Computed values

| formula | symmetry | system | functional | calculated smallest direct gap [eV] |
|---|---|---|---|---|
| orthorhombic Si₂GeO₆ | C222, orthorhombic | external pressure of 20 GPa | HSE06@PBE | 5.276 |
| hexagonal Ge2Bi2Te5 | P-3m1 | -1.5% biaxial strain in the (0001) plane | revTPSS | 0.811 |